Computed values

With r2SCAN meta-GGA, we obtain for SnGe in P63mc (remark: doubtful: it includes the strain energy of another functional's geometry) a formation energy of 0.05 eV/atom.
Calculations on ordered In0.5Ga0.5Se0.5Te0.5 in #8 with RPBE+D3 (remark: doubtful: it includes the strain energy of another functional's geometry) yield a formation energy of -0.45 eV/atom.
Calculations on ordered Ga0.5Al0.5P in #160 with DFT (PBEsol) yield a formation energy of -0.49 eV/atom.
With DFT (PBEsol), we obtain for ordered HfVSi1.5Ge0.5 in #6 (remark: doubtful: it includes the strain energy of another functional's geometry) a formation energy of -0.55 eV/atom.
Calculations on TaPb2BiO6 in #225 with RPBE (remark: doubtful: it includes the strain energy of another functional's geometry) yield a formation energy of -1.50 eV/atom.
Calculations on Cd2SeSO8 in Pm with DFT (PBE) yield a formation energy of -1.10 eV/atom.
With MS2, we obtain for Nb2TaC3 in #12 (C2/m order with 44% unlike pairs) (remark: doubtful: it includes the strain energy of another functional's geometry) a formation energy of -0.49 eV/atom.
With PET-OMat-S (machine-learned potential), we obtain for Nb4WCN4 in P3m1 a formation energy of -0.82 eV/atom.